| Crystal | Space group | Functional | Bandgap calculated with spin–orbit coupling (SOC) [eV] |
|---|---|---|---|
| UCuP2 | I4/mmm, tetragonal | r²SCAN | 0.00 |
| Y5SnS5 | C2/m | r2SCAN+rVV10 | 0.00 |